First-principles data

The etch step (*N)(*O)2Si(NH2) + HF(g) + NH3(g) → (*N)(*O)SiF(NH2) + *OH + NH3(g) (HF breaking the Si-O back bond, with NH3 as the proton's relay) on amorphous Si₂N₂O terminated with 1.7 NH₂, 3.4 OH and 3.4 NH groups per nm² (attack on the 1.63 Å bond of the Si with pre-reaction bonds to O (1.63, 1.64 Å) and N (1.71, 1.72 Å), in a cell of 1.18 nm²) was studied in RPBE//r2SCAN+rVV10 (remark: r2SCAN+rVV10 missed its lab check on barriers; a higher saddle may lie on the way; its edge-sharing tetrahedra may be unusually reactive; one patch of a glass that a learned potential made; one site of one small amorphous model; the saddle covers only a later part of the step; the surface is metastable, as it has a lower form), where its transition-state energy relative to the separated reactants equals 0.52 eV. A Zn atom (bonded to 4 O; 3.81 Å from the defect) at an O vacancy holding one H (charge +1; as H on metal; the missing O was bonded to 3 Ga; nearest metals Ga at 1.9 Å, Ga at 2.4 Å, Ga at 2.8 Å, Zn at 2.9 Å and Zn at 3.4 Å) in amorphous gallium zinc oxide with an atomic Ga:Zn ratio of 1:1 was studied in LAK on r2SCAN geometries (remark: such values missed their lab check; a learned potential made the glass), where its ⁶⁷Zn quadrupole coupling constant (C_Q) equals -30.4 MHz.